Calculated properties

| formula | space group | functional | remark | result | lab value |
|---|---|---|---|---|---|
| TiB(210)/BAs(110) stack, lattice match 2 | - | r²SCAN+rVV10 | this method failed a lab check: work of separation | work of interfacial separation 2.77 J m⁻² | - |
| amorphous Ta2O5 on 4H-SiC | - | r2SCAN | a learned potential made the glass | insulator density 6.86 g/cm^3; ion-clamped dielectric constant of the insulator 3.91 | - |
| ZnSe/MgS, coherently strained to (001)-oriented Zn0.5625Cd0.4375Se | - | HSE06 with spin–orbit coupling | - | conduction band lineup (MgS measured from ZnSe) 0.734 eV; valence band lineup (ZnSe measured from MgS) 1.50 eV; calculated energy gap of ZnSe 2.07 eV; calculated energy gap of MgS 4.31 eV | - |
| Pn-3m Ag2O(100) on P4/nmm BaZrN2(001) | - | r²SCAN+rVV10 with HSE06 band edges | - | valence band lineup (Ag2O measured from BaZrN2) -0.752 eV; conduction band lineup (Ag2O measured from BaZrN2) -1.70 eV | - |
| Sc5Si3(0001)/CaMg2Sb2(0001) | - | r²SCAN+rVV10 with HSE06 band edges | this method failed a lab check: a barrier's change between two metals on one substrate | electron Schottky barrier 0.0695 eV; hole Schottky barrier 1.10 eV | - |
| orthorhombic perovskite LaGaO3 | - | HSE06 | - | calculated direct gap Eg^dir 5.51 eV; calculated band gap including spin-orbit coupling 5.42 eV | band gap 4.4 eV (orthorhombic perovskite) |
| body-centered cubic W(110)/SrGa4O7(001) stack | - | r²SCAN+rVV10 | this method failed a lab check: work of separation | work of interfacial separation 2.21 J m⁻² | - |
| Fm-3m HoAs(100) on Pm-3m ScF3(100) | - | r²SCAN+rVV10 | - | d_min (film–substrate) 2.24 Å; dipole-induced potential shift at the interface 0.0681 eV | - |
| RbN3(100)/CuGaS2(101) stack | - | r²SCAN+rVV10 | - | work of interfacial separation 0.496 J m⁻²; d_min (film–substrate) 2.04 Å; dipole-induced potential shift at the interface -1.83 eV | - |
| KTaO3 | Pm-3m | DD-RSH-CAM with spin-orbit coupling | - | calculated DD-RSH-CAM direct–fundamental gap difference Eg,dir − Eg 0.62 eV | - |
| KNbO3/CaSnO3, coherently strained to (001)-oriented KTa0.25Nb0.75O3 | - | a dielectric-dependent hybrid with spin–orbit coupling | - | valence band lineup (KNbO3 measured from CaSnO3) 0.806 eV; calculated energy gap of KNbO3 2.89 eV; calculated energy gap of CaSnO3 4.80 eV | - |
| ZnO(0001)B/Ca2SnO4(010) stack, lattice match 2 | - | r²SCAN+rVV10 | - | work of interfacial separation 2.25 J m⁻²; d_min (film–substrate) 1.99 Å | - |
| Sb on CdS(0001) | - | r2SCAN | - | interfacial energy per unit area (γ_int) 0.531 J m⁻² | - |
| TaO2(110)/SrTiO3(100) stack | - | r²SCAN+rVV10 | this method failed a lab check: work of separation | work of interfacial separation 1.88 J m⁻² | - |
| VN(100)/CaS(100), lattice match 2 | - | r²SCAN+rVV10 with HSE06 band edges | this method failed a lab check: a barrier's change between two metals on one substrate | electron Schottky barrier 1.21 eV; hole Schottky barrier 2.18 eV | - |
| Ca2HfGeO6 | P21/c | r2SCAN | - | formation energy -3.1 eV per atom | - |
| Pt(100)/Gd2BiO2(101) stack, lattice match 4 | - | r²SCAN+rVV10 | - | work of interfacial separation 2.51 J m⁻²; d_min (film–substrate) 2.65 Å; contact potential difference Φ(Pt) − Φ(Gd2BiO2) 2.17 eV | - |
| Ir in Cu at 600 K | - | r2SCAN | - | ΔG_seg at grain boundaries -0.123 eV; GB segregation energy at the energetically preferred site -0.261 eV; excess volume per solute atom 3.79 Å^3 | - |
| GaP0.375Sb0.625/GaAs0.5625Sb0.4375 on GaAs(001) | - | HSE06 with spin–orbit coupling | - | conduction band lineup (GaAs0.5625Sb0.4375 measured from GaP0.375Sb0.625) -0.107 eV; valence band lineup (GaP0.375Sb0.625 measured from GaAs0.5625Sb0.4375) 0.0539 eV; calculated energy gap of GaP0.375Sb0.625 0.919 eV; calculated energy gap of GaAs0.5625Sb0.4375 0.866 eV | - |
| V3Si contact on CdS(0001) | - | r2SCAN | - | interfacial energy per unit area (γ_int) 0.230 J m⁻² | - |
| TiIr3(110)/cubic ZnS(110) stack | - | r²SCAN+rVV10 | - | d_min (film–substrate) 2.24 Å; dipole-induced potential shift at the interface -0.0465 eV | - |
| PrCd(110)/KF(100) stack, lattice match 2 | - | r²SCAN+rVV10 | - | d_min (film–substrate) 2.53 Å; dipole-induced potential shift at the interface 3.30 eV | - |
| tetragonal GeO2(110)/cubic GaN(110) stack, lattice match 2 | - | r²SCAN+rVV10 | - | work of interfacial separation 0.608 J m⁻²; d_min (film–substrate) 2.04 Å; dipole-induced potential shift at the interface 0.219 eV | - |
| HfAl | R-3m | r2SCAN | the magnetic order is undecided | net magnetization 0.0 μB per atom | - |